r2SCAN predicts that V6PdSn (No. 200) has a permittivity at 633 nm (ε1) of -0.12 and a permittivity at 633 nm (ε2) of 29. r2SCAN predicts that Ca2AgAu4Zn3 (No. 115) has a permittivity at 633 nm (ε1) of -15 and a permittivity at 633 nm (ε2) of 8.3. r2SCAN gives La3Ag (No. 44) a permittivity at 633 nm (ε1) of -14 and a permittivity at 633 nm (ε2) of 18. r2SCAN gives LaYIr (No. 12) a permittivity at 633 nm (ε1) of 1.1 and a permittivity at 633 nm (ε2) of 13. r2SCAN predicts that AcRhSbO (No. 129) has a permittivity at 633 nm (ε1) of 9.8 and a permittivity at 633 nm (ε2) of 13. r²SCAN+rVV10 predicts that BaRhIrSb2 (No. 119) has a permittivity at 633 nm (ε1) of 1.5 and a permittivity at 633 nm (ε2) of 14. r2SCAN gives La2Ni2Ru (C2/c) a permittivity at 633 nm (ε1) of 3.4 and a permittivity at 633 nm (ε2) of 29. r2SCAN predicts that Y2Ni3Ge4 (Cmce) has a permittivity at 633 nm (ε1) of -2.9 and a permittivity at 633 nm (ε2) of 20. r2SCAN gives BaMg9Au3 (No. 12) a permittivity at 633 nm (ε1) of -16 and a permittivity at 633 nm (ε2) of 16. r2SCAN predicts that Sr3Rh4Ga2 (No. 12) has a permittivity at 633 nm (ε1) of -0.62 and a permittivity at 633 nm (ε2) of 14. r2SCAN predicts that Sc2Ru5GeB2 (No. 127) has a permittivity at 633 nm (ε1) of 3.4 and a permittivity at 633 nm (ε2) of 14. r²SCAN+rVV10 predicts that K2AgSnBr6 (No. 87) has a permittivity at 633 nm (ε1) of 2.0 and a permittivity at 633 nm (ε2) of 3.0. r2SCAN gives Nb2Au (No. 69) a permittivity at 633 nm (ε1) of -6.8 and a permittivity at 633 nm (ε2) of 27. r2SCAN predicts that BaZn2Al2 (No. 139) has a permittivity at 633 nm (ε1) of -1.0 and a permittivity at 633 nm (ε2) of 21. r2SCAN predicts that In2GaSn (No. 225) has a permittivity at 633 nm (ε1) of -50 and a permittivity at 633 nm (ε2) of 21. r2SCAN gives Rb2GdIrO6 (No. 225) a permittivity at 633 nm (ε1) of 8.4 and a permittivity at 633 nm (ε2) of 9.6.